First-principles data

When a (001) film of Pd4Ni (about 9 Å thick ({100} on the underlying cubic axes)) is calculated with SCAN+rVV10, the net magnetization is 0.41 μ_B/atom. We ran PBEsol on Ru$_{4}$Co$_{3}$Ir$_{5}$ (space group C2) and found that its net magnetization is 0.06 μ_B/atom. When the (100) surface of vanadium dioxide (space group P$\bar{1}$) (13.8 Å film) is calculated with HSEsol, the net magnetization is 0.33 μ_B/atom. We ran PBEsol on a (001)-oriented film of CmAs (about 12 Å thick, with Sn for the outermost Cm) and found that its net magnetization is 1.72 μ_B/atom. When VSnO$_{4}$ (space group Cmmm) is calculated with PBEsol+U, the net magnetization is 0.17 μ_B/atom. We ran LDA on the (100) surface of Mn$_{3}$Ga$_{2}$Al$_{2}$ (space group C2/m) (8.1 Å film) and found that its net magnetization is 1.22 μ_B/atom. We ran r²SCAN on the (100) surface of MnFe$_{3}$Co (space group Imm2) (6.0 Å film) and found that its net magnetization is 2.74 μ_B/atom. We ran optPBE-vdW on the (100) surface of Pu$_{2}$Ni$_{2}$Sn (space group P4/mbm) (3.5 Å film) (remark: not the ground state) and found that its net magnetization is 2.20 μ_B/atom. When NaLiMnI$_{2}$Br$_{2}$ (space group C2) is calculated with PBE0-1/3, the net magnetization is 0.71 μ_B/atom. When a (0001) film of Co (about 10 Å thick) is calculated with HSE06, the net magnetization is 1.84 μ_B/atom. When the (110) surface of Mg4Sc5Ni (space group P4/mmm) (9.0 Å film) is calculated with PBEsol, the net magnetization is 0.03 μ_B/atom. We ran r²SCAN on the (11-20) surface of AgMnSe2 (space group P-3m1) (3.8 Å film) and found that its net magnetization is 1.00 μ_B/atom. We ran optB88-vdW on the (10-10) surface of Y6MnSn2 (space group P-62m) (14.0 Å film) and found that its net magnetization is 0.01 μ_B/atom. We ran HSE06 on BaMo$_{2}$O$_{6}$ (space group P$\bar{3}$1m) and found that its net magnetization is 0.22 μ_B/atom. We ran PBEsol on the (110) surface of CoNiSi (space group Pnma) (7.3 Å film) and found that its net magnetization is 0.10 μ_B/atom. When the (010) surface of Ca2ScOsO6 (space group P21/c) (11.2 Å film) is calculated with r²SCAN (remark: not the ground state), the net magnetization is 0.30 μ_B/atom. When the (110) surface of Ta$_{5}$Mo$_{4}$Co (space group P4/mmm) (6.8 Å film) is calculated with HSE06, the net magnetization is 0.16 μ_B/atom. When MnPbTeO$_{6}$ (space group P312) is calculated with PBEsol (remark: not the ground state), the net magnetization is 0.33 μ_B/atom. When DyTi$_{2}$Ga$_{4}$ (space group I4/mmm) is calculated with PBEsol, the net magnetization is 0.66 μ_B/atom. We ran PBEsol on the (10$\bar{1}$0) surface of CoAg (space group P$\bar{3}$m1) (9.3 Å film) and found that its net magnetization is 0.82 μ_B/atom. When CaCu$_{3}$Si$_{3}$GeO$_{12}$ (space group R$\bar{3}$) is calculated with B3LYP, the net magnetization is 0.15 μ_B/atom. When a (100)-oriented film of Sr$_{2}$NiO$_{3}$Cl (about 8 Å thick, with Co for the outermost Ni) is calculated with optPBE-vdW, the net magnetization is 0.23 μ_B/atom. When AuCrTe$_{2}$ (space group R$\bar{3}$m) is calculated with PBEsol, the net magnetization is 0.75 μ_B/atom. When Fe$_{3}$Co$_{2}$Pd (space group P4/mmm) is calculated with HSE06, the net magnetization is 2.29 μ_B/atom.